Compound, Symmetry, Functional, Result
cubic perovskite PaKO₃, -, r²SCAN, crystal density 6.39 g/cm³; cohesive energy 6.52 eV atom⁻¹
LuBiO4, P21/c, HSE06+D3, calculated band gap Eg 2.44 eV